Compound & System & Functional & Remark & 0 K thermochemical limit for the reaction [eV] \\
\hline
electron-attachment-induced cleavage of vapor-phase AlBr$_{3}$ into neutral AlBr$_{2}$ and the atomic bromine anion & - & CCSD(T)//ωB97X-D3(BJ) & not checked against measurements & 0.93 \\
gas-phase electron-impact dissociative ionization e + WOS$_{2}$ → WS$_{2}$⁺ + O + 2e & - & CCSD(T)//ωB97X-D3(BJ) & not checked against measurements; some of this molecule's thresholds have a large triples correction & 14.51 \\
gas-phase dissociative electron attachment e⁻ + Y(OMe) → Y + OCH3⁻ & - & ωB97M-V//ωB97X-D3(BJ) & not checked against measurements; an atom's spin-orbit lowering may be too small & 3.60 \\
gas-phase dissociative electron attachment e⁻ + SiF3(dmp) → SiF2(dmp) + F⁻ & dmp: 3-dimethylaminopropyl & B2GP-PLYP-D3(BJ)//ωB97X-D3(BJ) & not checked against measurements & 3.45 \\